Simulation summary

According to MACE-MPA-0 (machine-learned potential), Fe replacing W in tungsten diphosphide (space group Cmc2_1) (1 of 12 replaced) has a ΔE_sub of 0.95 eV.
According to MS-PBEl, Si replacing C (next to 5 Hf and 1 Mo) in Hf3MoC4 (space group P-1) (1 of 16 replaced) (remark: doubtful: it includes the strain energy of another functional's geometry) has a ΔE_sub of 3.37 eV.
According to MACE-MPA-0 (machine-learned potential), Ag replacing Pd (site 2 of 2) in Ca2Pd (space group P31m) (1 of 9 replaced) has a ΔE_sub of 0.84 eV.
According to rev-vdW-DF2, Mo replacing Pt in L12 TiPt3 (1 of 24 replaced) (remark: doubtful) has a ΔE_sub of 0.74 eV.
At the SOGGA level, Cu substituting for Mn in TaMnB4 (space group P6/mmm) (1 in 8) (remark: doubtful: it includes the strain energy of another functional's geometry) shows a ΔE_sub of 2.22 eV.
At the r²SCAN+rVV10 level, Cu replacing Pt in ZrPtIn5 (space group P4/mmm) (1 of 4 replaced) (remark: doubtful) shows a ΔE_sub of 1.74 eV.
According to r²SCAN, Ga replacing Al (next to 8 Al, 2 Sc and 2 Ti) in ScTiAl6 (space group P4/mmm) (1 of 24 replaced) has a ΔE_sub of -0.01 eV.
At the MACE-MPA-0 (machine-learned potential) level, Ni replacing Pd in Rh2PdAl3 (space group P4/mmm) (1 of 4 replaced) shows a ΔE_sub of 0.48 eV.
At the HSE level, Ag replacing Pd (next to 4 Al and 8 Pd) in TaPd6Al (space group P4/mmm) (1 of 24 replaced) (remark: doubtful: it includes the strain energy of another functional's geometry) shows a ΔE_sub of 1.18 eV.
At the r²SCAN+D3(BJ) level, In replacing Hf (8-fold site) in Hf3GeO8 (space group I-42m) (1 of 12 replaced) shows a ΔE_sub of 8.47 eV.
At the GGA-PBEsol level, Ba replacing Sr in SrTiVO5 (space group C2/c) (1 of 4 replaced) shows a ΔE_sub of 0.23 eV.
According to r²SCAN+D3(BJ), Cl replacing O (5-fold site) in orthorhombic perovskite lanthanum vanadite (1 of 24 replaced) (remark: not the ground state; doubtful: it includes the strain energy of another functional's geometry) has a ΔE_sub of 4.15 eV.
According to GGA-PBEsol, Au replacing Mg in chalcopyrite magnesium germanium phosphide (1 of 10 replaced) has a ΔE_sub of 1.45 eV.
According to r²SCAN+D3(BJ)-ATM, Ti replacing Hf in ScHfZr6 (space group Amm2) (1 of 4 replaced) has a ΔE_sub of 0.23 eV.
According to PET-OMat-S (machine-learned potential), Ba replacing K in K2B2S7 (space group P-1) (1 of 8 replaced) has a ΔE_sub of -1.31 eV.
At the SevenNet-0 (machine-learned potential) level, Bi replacing Pb (next to 5 S and 1 Se) in Pb7SnS6Se2 (space group P-1) (1 of 14 replaced) shows a ΔE_sub of 0.38 eV.
According to HSE, Hf replacing Sc (6-fold site) in Sc2Ir (space group Fd-3m) (1 of 16 replaced) has a ΔE_sub of -0.28 eV.
According to r²SCAN, Mo replacing Sc (site 1 of 3) in Sc5HfN6 (space group C2/m) (1 of 15 replaced) (remark: doubtful) has a ΔE_sub of 3.66 eV.
At the r²SCAN+SOC level, Pb replacing Ti in Ti2AlC MAX phase (space group P6_3/mmc) (1 of 16 replaced) (remark: doubtful: it includes the strain energy of another functional's geometry) shows a ΔE_sub of 5.13 eV.
According to GGA-PBEsol, Si replacing Sb (next to 2 Sb and 4 Sn) in SnSb3 (space group Pmm2) (1 of 24 replaced) (remark: doubtful: it relaxed to a cell whose proportions differ from the given one's by over 8%) has a ΔE_sub of 0.80 eV.
At the GGA-PBEsol level, In replacing Au in Ca2AuCu3Ge4 (space group P-4m2) (1 of 4 replaced) (remark: doubtful) shows a ΔE_sub of 0.56 eV.
At the optB88-vdW level, Pd replacing Cu in T′-phase lanthanum cuprate (1 of 5 replaced) (remark: doubtful: it includes the strain energy of another functional's geometry) shows a ΔE_sub of 0.35 eV.
At the r²SCAN level, Ru replacing Ti in L12 TiPd3 (1 of 8 replaced) shows a ΔE_sub of 3.13 eV.
According to GGA-PBEsol, Te replacing S (site 1 of 2) in Sc4S3 (space group Cmmm) (1 of 12 replaced) has a ΔE_sub of 2.42 eV.
At the r²SCAN+rVV10+SOC level, Cd replacing In (site 2 of 2) in Mg5In4Ga (space group P4/mmm) (1 of 16 replaced) (remark: doubtful: it includes the strain energy of another functional's geometry) shows a ΔE_sub of 0.12 eV.
According to HSE, Al replacing Zn in La2Rh3Zn (space group R-3m) (1 of 4 replaced) has a ΔE_sub of -1.20 eV.
At the TM level, Bi substituting for Al in NbRu2Al (space group Fm-3m) (1 in 8) (remark: doubtful: it includes the strain energy of another functional's geometry) shows a ΔE_sub of 3.46 eV.
According to SevenNet-0 (machine-learned potential), Ga substituting for Si in Hf3Si2 (space group P4/mbm) (1 in 12) has a ΔE_sub of 0.91 eV.
According to PET-OMat-S (machine-learned potential), In replacing Al (next to 3 P and 1 Si) in AlSiP (space group P3m1) (1 of 18 replaced) has a ΔE_sub of 0.76 eV.
At the vdW-DF-C09 level, Zr replacing Ti (13-fold site) in Ti9In3O2 (space group P-3m1) (1 of 18 replaced) (remark: doubtful: it includes the strain energy of another functional's geometry) shows a ΔE_sub of 0.07 eV.
According to r²SCAN, In replacing Al in La5Pd2Al (space group Fmmm) (1 of 4 replaced) has a ΔE_sub of -0.61 eV.
According to r²SCAN+SOC, Mg replacing Ag (site 1 of 2) in Ag3BiSe4 (space group I-42m) (1 of 12 replaced) (remark: doubtful: it includes the strain energy of another functional's geometry) has a ΔE_sub of -2.58 eV.